aqueous-phase scission of the silicon–oxygen bond in SiF3-OSiH3 (a molecular model for SiO2) by the F⁻ ion, 4 additional explicit H₂O, etchant at 1 mol L⁻¹, associative reaction path
functional: ωB97M-V/SMD//B3LYP-D4
remark: this method missed its lab check
electronic energy of the first intermediate (adduct) relative to the separated reactants: -105.9 kJ mol⁻¹
electronic energy of transition state 2, where the silicon–oxygen bond forms, relative to infinitely separated reactants: -85.5 kJ mol⁻¹
electronic energy of the addition intermediate Int2 relative to the separated-reactant asymptote: -108.7 kJ mol⁻¹
ΔEel for separated reactants → TS3 (2 H transferred): -73.9 kJ mol⁻¹
IM3 adduct electronic energy (vs. free reactants): -78.9 kJ mol⁻¹
electronic energy ΔE of transition state 4 (H transfer) with respect to the free reactants: -79.5 kJ mol⁻¹

Si–Sn oxidation by H2O2(aq) in SiGeSn modeled as the SiF3-SnH3 cluster, stepwise oxidation mechanism, 3 additional explicit waters, etchant concentration 1 mol/L
functional: ωB97M-V/SMD//B3LYP-D4
remark: this method missed its lab check
electronic energy of the first intermediate (adduct) relative to the separated reactants: -26.4 kJ mol⁻¹
electronic energy of transition state 2, where the silicon–oxygen bond forms, relative to infinitely separated reactants: -0.7 kJ mol⁻¹
electronic energy of the addition intermediate Int2 relative to the separated-reactant asymptote: -7.1 kJ mol⁻¹
electronic energy of the third transition state relative to the separated reactants (Sn-O forms, Si-Sn breaks, O-O breaks and H transfer): 4.2 kJ/mol

reaction of SiF3-PH2 (a cluster model of phosphorus-doped silicon) with water in aqueous solution that cleaves the Si-P bond, +3 explicit H2O, pure H2O, associative
functional: ωB97M-V/SMD//B3LYP-D4
remark: this method missed its lab check
electronic energy of the first intermediate (adduct) relative to the separated reactants: -35.3 kJ mol⁻¹
ΔE(TS2, H transfer) relative to separated reactants: -28.3 kJ mol⁻¹
electronic energy of the addition intermediate Int2 relative to the separated-reactant asymptote: -42.2 kJ mol⁻¹
ΔEel for separated reactants → TS3 (2 H transferred): 6.3 kJ mol⁻¹
IM3 adduct electronic energy (vs. free reactants): -28.9 kJ mol⁻¹
ΔE_elec of adduct IM4 relative to the isolated reactants: -79.9 kJ mol⁻¹